* tetragonal Si$_5$C$_4$Ge (I$\bar{4}$, #82): r²SCAN (remark: doubtful: it includes the strain energy of another functional's geometry) formation energy -0.02 eV per atom